formula; space group; theory; remark; formation enthalpy [eV atom⁻¹]
Ag₂HfMoO₆; No. 148; DFT-PBEsol; -; -1.86
CuZn₃O₄; No. 12; DFT-PBEsol; doubtful: it includes the strain energy of another functional's geometry; -1.19
Pb2Ge5Si5; P3m1; PET-OMat-S (machine-learned potential); -; 0.20
KBiZr₂Se₆; No. 123; MACE-MPA-0 (machine-learned potential); -; -0.85